Calculated properties

## amorphous HfO2 on monolayer MoS2, Hf atom (bonded to 5 O at 1.90 to 2.12 Å; 2.2 Å from the defect's centre; 5.2 Å into the amorphous HfO2 from the interface) at an O vacancy (charge +2; 3.1 Å into the amorphous HfO2 from the interface) in a stack
HSE06 ΔSCF on HSE06+D3(BJ) geometries results
remark: atoms' shifts narrowly missed their lab check; one small model of the interface; the frozen core made Hf's shifts 21% too large in test molecules
Hf 4f BE shift (reference: mean peak position inside the amorphous HfO2, defect absent): 0.74 eV

## ordered Hf0.5Zr0.5O2 (space group #7), H-La pair (H_i–La_Zr), polar orthorhombic phase, Hf and Zr in alternate (001) planes, charge 0, atom: Hf with 7 O at 2.02 to 2.29 Å, 3.8 Å from the defect
HSE06 ΔSCF on r²SCAN geometries results
remark: such values missed their lab check, which had only other elements; the frozen core may make Hf's shifts 10 to 20% too large
Hf 4f core-level binding energy shift from the defect-free crystal: -0.15 eV

## baddeleyite-type HfO2, Sn-S pair (Sn_Hf–S_O), charge +2, on the O site with 3 Hf at 2.04 to 2.14 Å, atom: Hf with 6 O at 2.02 to 2.27 Å and 1 S at 2.48 Å, 2.3 Å from the defect
HSE06 ΔSCF on r²SCAN geometries results
remark: such values missed their lab check, which had only other elements; the frozen core may make Hf's shifts 10 to 20% too large
Hf 4f core-level binding energy shift from the defect-free crystal: 0.42 eV

## amorphous HfO2 on amorphous Al2O3, Hf atom (bonded to 1 H at 1.90 Å and 7 O at 2.00 to 2.73 Å; bonded to the added H; 1.1 Å into the amorphous HfO2 from the interface) at interstitial H (charge -1; 0.2 Å into the amorphous HfO2 from the interface) in a stack
r²SCAN ΔSCF on HSE06 geometries results
remark: atoms' shifts narrowly missed their lab check; one small model of the interface; includes a wider rearrangement of the stack; the frozen core made Hf's shifts 21% too large in test molecules
Hf 4f binding energy shift with respect to the same atom without the defect: -0.61 eV

## monoclinic HfO2(010) between Pt(111) electrodes, Hf atom (bonded to 6 O at 2.01 to 2.23 Å and 1 Pt at 3.43 Å; 2.2 Å from the defect's centre; 2.6 Å into the monoclinic HfO2(010) from the electrode's outer plane) at an O vacancy (4.1 Å into the monoclinic HfO2(010) from the electrode's outer plane) in a stack
PBEsol ΔSCF on r²SCAN geometries results
remark: atoms' shifts narrowly missed their lab check; one small model of the interface; atoms move off their sites; the defect has rebonded away from its first site; the frozen core made Hf's shifts 21% too large in test molecules
Hf 4f binding energy shift with respect to the same atom without the defect: 0.31 eV
Hf 4f initial-state shift referenced to the same atom without the defect: 0.49 eV
final-state relaxation contribution to the Hf 4f BE shift vs. the same atom with no defect: -0.18 eV

## a-HfO2 on monolayer WSe2, Hf atom (bonded to 1 H at 1.89 Å and 5 O at 2.04 to 2.12 Å; bonded to the added H; 5.4 Å into the amorphous HfO2 from the interface) at interstitial H (charge -1; 6.6 Å into the amorphous HfO2 from the interface) in a stack
r²SCAN ΔSCF on HSE06+D3(BJ) geometries results
remark: atoms' shifts narrowly missed their lab check; one small model of the interface; includes a wider rearrangement of the stack; the frozen core made Hf's shifts 21% too large in test molecules
Hf 4f BE shift (reference: mean peak position inside the amorphous HfO2, defect absent): -0.35 eV

## amorphous HfO2 on amorphous SiO2, Hf atom (bonded to 6 O at 2.01 to 2.21 Å; bonded to the added O; 1.4 Å into the amorphous HfO2 from the interface) at interstitial O (charge +2; 1.8 Å into the amorphous HfO2 from the interface) in a stack
PBEsol ΔSCF on HSE06 geometries results
remark: atoms' shifts narrowly missed their lab check; one small model of the interface; includes a wider rearrangement of the stack; atoms move off their sites; the frozen core made Hf's shifts 21% too large in test molecules
Hf 4f BE shift (reference: mean peak position inside the amorphous HfO2, defect absent): 0.51 eV
initial-state contribution to the Hf 4f core-level shift relative to the mean line position inside defect-free amorphous HfO2: 0.36 eV
Hf 4f CLS, screening part (ref. mean line inside defect-free a-HfO2): 0.15 eV

## alpha-quartz GeO2 (space group #152), P-Hf pair (P_Ge–Hf_Ge), charge +1, atom: Hf with 4 O at 1.92 to 2.01 Å, part of the defect
HSE06 ΔSCF on r²SCAN geometries results
remark: such values missed their lab check, which had only other elements; the frozen core may make Hf's shifts 10 to 20% too large
ΔE_B(Hf 4f) relative to Hf_Ge (q = 0): 1.02 eV